Ba<sub>2</sub>BiTaO<sub>6</sub> [#148], [1-100], [0001] shear strain component = +3.6%
functional: r2SCAN meta-GGA
strain energy per atom: 2.306 meV per atom
tangential stress: 1.643 GPa

Sn3SiS4Se4 [P2/m], -0.75% biaxial strain in the (100) plane
functional: PET-OMAD-S+D3(BJ) (machine-learned potential)
remark: doubtful: it relaxed to a cell whose proportions differ from the given one's by over 8%
strain energy per atom: 1.243 meV per atom
average in-plane stress (tensile positive): -1.212 GPa

C2H8FN4O4P [Cc], -0.8% uniaxial strain along [001]
functional: rVV10
strain energy per atom: 0.019 meV per atom
uniaxial tensile stress (negative in compression): -0.176 GPa

Y<sub>4</sub>Rh<sub>3</sub>Pt [#123], under biaxial strain of +1% in the (110) plane
functional: r2SCAN meta-GGA
remark: doubtful
strain energy per atom: 1.634 meV per atom

Pd<sub>6</sub>NiBi [#123], uniaxial strain ∥ [001]: -1%
functional: DFT-LDA
strain energy per atom: 0.060 meV per atom
uniaxial tensile stress (negative in compression): -0.453 GPa

U<sub>4</sub>ReOsAl<sub>6</sub> [#164], uniaxial strain ∥ [0001]: +4.5%
functional: PET-OMat-S (machine-learned potential)
strain energy per atom: 17.72 meV per atom
uniaxial tensile stress (negative in compression): 5.866 GPa

Zr<sub>2</sub>TaMn<sub>3</sub> [#123], +1.6% axial strain along [001] at fixed cross-section
functional: SevenNet-l3i5 (machine-learned potential)
strain energy per atom: 2.382 meV per atom
uniaxial tensile stress (negative in compression): 2.873 GPa

Pd<sub>3</sub>Ni<sub>3</sub>GeSi<sub>5</sub> [#99], uniaxial strain ∥ [110]: -3.6%
functional: SevenNet-l3i5 (machine-learned potential)
remark: doubtful: it relaxed to a cell whose proportions differ from the given one's by over 8%
strain energy per atom: 10.13 meV per atom
uniaxial tensile stress (negative in compression): -7.064 GPa

CsPbBr3 [Cmcm], -1% uniaxial strain along [100]
functional: r2SCAN meta-GGA
strain energy per atom: 0.287 meV per atom
uniaxial tensile stress (negative in compression): -0.211 GPa

Cd3HgSe4 [Pm], -2.4% biaxial strain in the (100) plane
functional: DFT (PBEsol)
strain energy per atom: 9.049 meV per atom
average in-plane stress (tensile positive): -2.081 GPa

ordered Sn<sub>0.25</sub>Si<sub>0.75</sub>O<sub>2</sub> [#5], under biaxial strain of +4.5% in the (001) plane
functional: rigid-ion Morse (force field)
remark: doubtful: the cells may differ in a second way, such as a distortion that only some of them made, so their differences needn't come from the stated change
strain energy per atom: 4.970 meV per atom

Fe<sub>4</sub>CoPd<sub>2</sub>Ni [#139], under biaxial strain of -1.2% in the (001) plane
functional: DFT-LDA
strain energy per atom: 2.752 meV per atom
average in-plane stress (tensile positive): -3.110 GPa

RuCo2Ni2Si10 [R3m], +2.4% uniaxial strain along [0001], other dimensions held
functional: SevenNet-l3i5 (machine-learned potential)
strain energy per atom: 5.187 meV per atom
uniaxial tensile stress (negative in compression): 5.024 GPa

BaSeP<sub>2</sub>O<sub>8</sub> [#12], under biaxial strain of -1.5% in the (001) plane
functional: DFT (PBEsol)
strain energy per atom: 2.995 meV per atom
average in-plane stress (tensile positive): -2.200 GPa

NbRuFeIn [#216], under biaxial strain of +3% in the (001) plane
functional: HSE06 hybrid DFT
strain energy per atom: 31.15 meV per atom
average in-plane stress (tensile positive): 10.75 GPa

Hf2Ti2In [Pmmm], -2% biaxial strain in the (001) plane
functional: PET-OMAD-S (machine-learned potential)
strain energy per atom: 6.648 meV per atom
average in-plane stress (tensile positive): -2.668 GPa

ZrPtS<sub>4</sub> [#10], +1% axial strain along [001] at fixed cross-section
functional: rVV10
strain energy per atom: 0.618 meV per atom
uniaxial tensile stress (negative in compression): 0.928 GPa

ordered Mg<sub>0.6</sub>Zn<sub>0.3</sub>Hg<sub>0.1</sub>S<sub>0.2</sub>Te<sub>0.8</sub> [#8], under biaxial strain of +1% in the (100) plane
functional: r2SCAN meta-GGA
strain energy per atom: 1.444 meV per atom
average in-plane stress (tensile positive): 0.753 GPa

Ag<sub>3</sub>Pd<sub>3</sub>InSb [#44], +2.4% biaxial strain parallel to (010), zero out-of-plane strain
functional: PET-OMat-S (machine-learned potential)
strain energy per atom: 13.02 meV per atom
average in-plane stress (tensile positive): 4.495 GPa

Ni7Ge [P-6m2], +3.6% biaxial strain in the (0001) plane, other dimensions held
functional: SevenNet-l3i5 (machine-learned potential)
strain energy per atom: 37.74 meV per atom
average in-plane stress (tensile positive): 13.86 GPa

alpha-NbO2 [I41/a], +1.2% shear strain between [001] and [110]
functional: MACE-MPA-0 (machine-learned potential)
strain energy per atom: 0.390 meV per atom
tangential stress: 0.851 GPa

Cu<sub>6</sub>Sn [#166], +2.25% biaxial strain parallel to (10-10), zero out-of-plane strain
functional: SevenNet-0 (machine-learned potential)
strain energy per atom: 9.708 meV per atom
average in-plane stress (tensile positive): 4.899 GPa

wurtzite indium(III) nitride [#186], [11-20], [1-100] shear strain component = +4.5%
functional: WC
strain energy per atom: 5.241 meV per atom
tangential stress: 2.433 GPa

Re<sub>3</sub>Ir [#221], under biaxial strain of +2% in the (001) plane
functional: HSE06 hybrid DFT
remark: doubtful
strain energy per atom: 17.37 meV per atom